According to SCAN, the (11-20) surface of Sn2Ge3Se2Te3 in R3m (6.3 Å film) has a calculated band gap of 0.8 eV.

At the HSE12s level, Mn2CoS2O4 in Cm shows a calculated band gap of 0.0 eV.

At the r²SCAN level, the (0001) surface of SnSb3 in R-3m (11.0 Å film) shows a surface energy of 0.2 J/m².

At the rMS-RPBEl level, N substituting for S (site 2 of 3) in Li3PS4 in Pmn21 (1 in 16) shows a net spin moment of the cell of 0.997 μB and a largest spin moment on one atom of 0.469 μB.

At the PBEsol level, Co5CuGa4 in P4/mmm shows a volume of 11 Å³ per atom.

According to LDA, neutral V_Sc (site 3 of 3) in Sc5SbTe5 in P-1 (33-atom host supercell, chemical potentials taken from the elemental phases) (remark: doubtful: it includes the strain energy of another functional's geometry) has a formation energy of 1.9 eV.

At the HSE06 level, the Pd2Zn5 (100) surface in P4/mbm (t_film = 8.7 Å) shows a calculated band gap of 0.0 eV.

At the HSE06 level, Ir substituting for Co in CoGaGe in Pnma (1 in 8) shows a density of states within about 0.4 eV of the Fermi level of 0.323 states/eV per atom.

At the r²SCAN level, a sheet of TaMnTe2 (remark: doubtful) shows a work function of 4.5 eV.

At the LDA level, the VPt7 (100) surface in I4/mmm (t_film = 5.8 Å) shows a work function of 5.5 eV.

At the vdW-DF-cx level, Hf_Ti in TiRu2NiAl2 in P4mm (sublattice concentration 1/4) shows a density of states within about 0.4 eV of the Fermi level of 0.421 states/eV per atom.

At the vdW-DF-cx level, Ti4RhBi2 in C2/c (remark: doubtful: the average over energy may be far from the value at the Fermi level itself, and can even change the other way) shows a density of states within about 0.4 eV of the Fermi level of 1.059 states/eV per atom.